DFT results

CuPt-ordered As<sub>2</sub>GaIn (R3m), (11-20) facet, thickness t = 10.4 Å by DFT-PBE → calculated smallest direct gap 0.833 eV [experiment: Ga0.5In0.5As (alloy, F-43m): band gap 0.72 eV (polycrystal, 300 K, direct, n = 5e16 to 2.5e18 cm-3, photoconductivity)]
FeCo<sub>4</sub>Ni intermetallic (P3m1), ε<sub>biaxial</sub> = +1%, strain plane (0001) by DFT-PBEsol → lattice constant a 2.490 Å, lattice constant c 11.92 Å
Y<sub>2</sub>C (yttrium hypocarbide), (11-20) slab, film thickness ~7 Å by DFT (LDA) → density of states within about 0.2 eV of the Fermi level 0.924 states/eV per atom
CoNiSi2 (Pmc21), (010) surface, 11.5 Å film by PET-OMat-S (machine-learned potential) → surface energy 2.9 J/m²
Mg<sub>2</sub>CdZn<sub>3</sub>O<sub>6</sub> (magnesium cadmium zinc oxide) (P31m), (10-10) facet, thickness t = 14.9 Å by DFT (LDA) → electron affinity 4.3 eV
ZB gallium monoarsenide, (1 1 0) facet, thickness t = 10.0 Å by DFT-PBE (remark: doubtful: it includes the strain energy of another functional's geometry) → surface energy 0.6 J/m² [experiment: surface energy 0.86 J/m² (zinc-blende, (110) face)]
paraguanajuatite (bismuth triselenide), two-dimensional (2D) nanosheet, 3-layer slab by r²SCAN+D3(BJ) → hole mass (harmonic mean over directions) 0.709 m_e
CGeSi<sub>2</sub> (P3m1), boron substituting for carbon, 1-in-9 replacement by DFT-PBE → substitution energy -1.5 eV
ZrNi2 (Fd-3m), neutral Zr vacancy, 24-atom cell, Ni-rich by DFT-PBEsol (remark: doubtful: it includes the strain energy of another functional's geometry) → formation energy 0.2 eV
rock-salt titanium(III) nitride, carbon substituting for nitrogen, 1-in-16 replacement by DFT-PBEsol → density of states within about 0.4 eV of the Fermi level 0.388 states/eV per atom
SnSi2 (P-3m1), (11-20) surface, 4.1 Å film, hydrogen-capped by DFT-HSE06 → electron affinity 2.8 eV
HfTiV<sub>2</sub>O<sub>8</sub> (hafnium titanium vanadium oxide) (P2) by DFT-PBE → formation energy -2.8 eV per atom
hexagonal lanthanum trichloride, (0001) facet, thickness t = 4.4 Å by DFT-PBE → ionization potential 8.2 eV
C<sub>8</sub>NbSi<sub>4</sub>Ta<sub>3</sub> (P3m1), antimony substituting for silicon (site 4 of 4), 25% Sb doping by DFT-r2SCAN → mean distance from the doped site to its 4 nearest neighbours 2.463 Å, change in volume per atom 11.19 %
trigonal Te (P3221), Bi substituting for Te, 1 in 27 by revTPSS (remark: doubtful: it includes the strain energy of another functional's geometry) → substitution energy -0.1 eV
ZnSe, (110) film, about 8 Å thick, with Te for the outermost Se by DFT-PBEsol → mean distance to the nearest neighbour 2.435 Å, height between the outermost atoms 6.893 Å, distance from a replaced site to the nearest atom of the rest of the film 2.533 Å
NaScPd<sub>2</sub> intermetallic (P4/mmm), (1 1 0) facet, thickness t = 6.8 Å by DFT-PBE → surface energy 0.9 J/m²
Zn3SSe2 (P3m1), neutral S vacancy, 24-atom cell, from the pure elements by DFT-PBE → formation energy 3.5 eV
Al<sub>2</sub>In<sub>2</sub>PSb<sub>3</sub> (P3m1), cadmium substituting for aluminum (next to 4 Sb), 12.5% Cd doping by DFT-PBEsol → lattice constant a 4.356 Å, lattice constant c 14.45 Å, mean distance from the doped site to its 4 nearest neighbours 2.732 Å, change in volume per atom 0.579 %
TiWN2 (Cm), neutral Ti vacancy (site 1 of 2), 24-atom cell, from the pure elements by vdW-DF-C09 (remark: doubtful: it includes the strain energy of another functional's geometry) → formation energy 4.2 eV
AlB2-type MgB2 (P6/mmm), (11-20) surface, 7.7 Å film by DFT-PBE → work function 4.4 eV
GeSi<sub>3</sub>Sn<sub>2</sub> (Imm2), (1 0 0) facet, H-terminated 4.1 Å slab by DFT-HSE06 → calculated band gap 2.2 eV
TiP-type ZrAs (P63/mmc), neutral Zr vacancy, 32-atom cell, As-rich by PET-MAD-S 1.6 (machine-learned potential) → formation energy -0.1 eV
WMoSe2Te2 (P3m1), neutral Mo vacancy, 24-atom cell by DFT-PBE → net spin moment of the cell 0.000 μB, largest spin moment on one atom 0.000 μB